{"formula": "the (31-43) twin boundary in hcp Zr", "xc": "LAK + Landauer transport", "remark": "the same calculation in r2SCAN missed its lab check; may depend on the cell's size", "areal resistance [fΩ m²]": 3.68, "mean electron reflectivity [%]": 64.2, "specific Landauer conductance (per unit area) [×10¹⁵ S/m²]": 0.1742}
{"formula": "the Σ3 (33-1)/(1 1 13)[1-10] asymmetric tilt grain boundary in fcc Al", "xc": "PBEsol + Landauer transport", "remark": "the same calculation in r2SCAN missed its lab check; a lower structure may exist", "areal resistance [fΩ m²]": 0.217, "⟨R⟩ for electrons impinging from the (33-1) grain [%]": 22.5, "⟨R⟩ for electrons impinging from the (1 1 13) grain [%]": 26.6, "specific Landauer conductance (per unit area) [×10¹⁵ S/m²]": 1.130}